Calculated properties

rev-vdW-DF2 gives the reaction CHCHCCH* → CHCCHC* + H* on Ru(10-15) a C-H distance in the transition state (breaking bond) of 1.64 Å, a magnitude of the transition state's imaginary frequency (rigid slab) of 705 cm-1, a net Bader charge on the adsorbate in the transition state of -1.09 e and a zero-point correction to the forward barrier of -0.12 eV.
rev-vdW-DF2 gives the reaction Mo((CH3)3CN)2(N(CH3)2)2* → Mo((CH3)3CN)2(CH3NCH2)(N(CH3)2)* + H* on Mo(110) precovered with 4.6 O per nm² (A = 1.75 nm²) a C-H distance in the transition state (breaking bond) of 1.62 Å, a magnitude of the transition state's imaginary frequency (rigid slab) of 868 cm-1, a net Bader charge on the adsorbate in the transition state of -1.59 e and a zero-point correction to the forward barrier of -0.15 eV.
rev-vdW-DF2 predicts that the reaction CH3CH2CH2* → CH3CH2CH* + H* on Ir(211) has a C-H distance in the transition state (breaking bond) of 1.55 Å, a magnitude of the transition state's imaginary frequency (rigid slab) of 729 cm-1, a net Bader charge on the adsorbate in the transition state of -0.12 e and a zero-point correction to the forward barrier of -0.09 eV.
rev-vdW-DF2 gives the step in which adsorbed CHCHC(O)CHCC and adsorbed O react to give adsorbed CCHC(O)CHCC and adsorbed OH on Rh(211) a C-H distance in the transition state (breaking bond) of 1.36 Å, a H-O distance in the transition state (forming bond) of 1.27 Å, a magnitude of the transition state's imaginary frequency (rigid slab) of 1500 cm-1, a net Bader charge on the adsorbate in the transition state of -1.73 e and a zero-point correction to the forward barrier of -0.17 eV.